DFT results

GGA-PBEsol predicts that RhPt in #129 has a DOS near E_F (about ±0.2 eV) of 1.535 states/eV per atom and a Fermi-surface average of v_F of 3.638 10⁵ m/s.
r²SCAN gives potassium-site strontium in KPtF6 in #166 (12.5% Sr doping) a DOS near E_F (about ±0.4 eV) of 0.889 states/eV per atom.
PET-OMat-S (machine-learned potential) predicts that the (100) facet of LaTiAlGe2 in #119 (4.1 Å thin film) has an E_surf of 1.2 J/m^2.
vdW-DF gives Ti5Sn3 in P63/mcm a DOS near E_F (about ±0.4 eV) of 0.955 states/eV per atom.
HSE predicts that the (100) facet of Fe4Co3 in #139 (4.2 Å thin film) (remark: doubtful: the cells may be in different spin or electronic states, so their differences needn't come from the stated change) has a DOS near E_F (about ±0.2 eV) of 0.232 states/eV per atom, a spin polarization near the Fermi level of 3.28 % and a highest spin magnetic moment among all atomic sites of 3.463 μ_B.
HSE predicts that zirconium-site sodium in ZrB2 in #164 (on 1 of 18 sublattice sites) has a DOS near E_F (about ±0.4 eV) of 0.087 states/eV per atom.
GGA-PBEsol predicts that the (10-10) facet of Cs2SrMnBr6 in #164 (20.0 Å thin film) has a magnetization M of 0.5 μB per atom.
r2SCAN+D3(BJ) gives tellurium-site iodine (site 2 of 3) in Hg3Zn2Te5 in #22 (on 1 of 15 sublattice sites) a substitution energy E_sub of 0.4 eV.
TASK gives Ga6Te5Se in Cm an electron effective mass m* of 0.38 m_0.
r²SCAN predicts that the (11-20) facet of HfZrO in #156 (4.8 Å thin film) has an electron work function of 3.2 eV.
r²SCAN predicts that the (11-20) facet of Pd2NiGe4 in #166 (3.9 Å thin film) has a DOS near E_F (about ±0.2 eV) of 0.396 states/eV per atom.
r²SCAN predicts that BaYAgS2Se in #63 has a length of lattice vector a of 4.155 Å, a lattice parameter b of 14.00 Å and a c-axis length of 10.62 Å.
GGA-PBEsol gives germanium-site aluminum (site 2 of 5) in Sn6Ge5Si in #156 (on 1 of 15 sublattice sites) a DOS near E_F (about ±0.4 eV) of 0.148 states/eV per atom.
HSE gives a neutral zirconium vacancy (7-fold site) in Zr5Pb3Te in #193 (vs. pure elements, 36 atoms/cell) (remark: doubtful: it includes the strain energy of another functional's geometry) an E_form of 1.5 eV.
ωB97X predicts that B8 MgTe has a theoretical largest energy gap near the Fermi level of 5.476 eV and a theoretical HOMO-LUMO gap of 5.476 eV. Measurements on MgTe (phase not stated) find a band gap of 3.6 eV.
HSE gives a (0001)-oriented film of Ru4Co (roughly 11 Å in thickness, a {111} face of the cubic parent, outermost ruthenium substituted with copper) a DOS near E_F (about ±0.2 eV) of 0.427 states/eV per atom, a spin polarization near the Fermi level of -24.45 % and a highest spin magnetic moment among all atomic sites of 2.247 μ_B.
r²SCAN gives the (110) surface of ZrNiCuAl in F-43m (6.5 Å film) an E_surf of 1.9 J/m^2.
DD-RSH-CAM gives a neutral lanthanum vacancy in LaBrI2 in #11 (32-atom host supercell) a theoretical largest energy gap near the Fermi level of 2.522 eV, a theoretical HOMO-LUMO gap of 0.527 eV, a total magnetic moment per cell of 3 μ_B and a highest spin magnetic moment among all atomic sites of 0.531 μ_B.
WC gives the (110) surface of Pb3S2I2 in C2/m (12.3 Å film) (remark: doubtful: it includes the strain energy of another functional's geometry) an E_surf of 0.2 J/m^2.
optPBE-vdW gives Cs3K2AgSb2 in R-3m (remark: doubtful) a directionally averaged hole effective mass (harmonic mean) of 1.227 m_0.
r²SCAN gives the (11-20) surface of CaIrGaAl in R3m (17.1 Å film) an E_surf of 1.3 J/m^2.
r²SCAN gives vanadium-site platinum in L10 VIr (on 1 of 16 sublattice sites) a length of lattice vector a of 2.736 Å, a c-axis length of 3.666 Å, an avg. dopant–NN distance (12 neighbors) of 2.693 Å and a volumetric strain based on volume per atom of 0.559 %.
HSE predicts that Cs2RbNbOF5 in #107 (remark: doubtful: a missing or small moment may come from starting with too little spin, or none) has a DOS near E_F (about ±0.4 eV) of 0.280 states/eV per atom.
r²SCAN gives palladium-site cadmium in Y2CoPdC in #123 (on 1 of 6 sublattice sites) a substitution energy E_sub of 0.9 eV.